Calculated properties

Cu2SrSi2 (space group I4/mmm)
functional: r2SCAN+D3(BJ)-ATM+SOC
remark: doubtful: it includes the strain energy of another functional's geometry
ΔHf: -0.39 eV atom⁻¹

CaLaNi4Ge2 (space group P-6m2), (11-20) surface, 6.1 Å film
functional: r2SCAN+rVV10
remark: doubtful
average DOS within approximately ±0.2 eV of the Fermi level: 0.613 states/eV per atom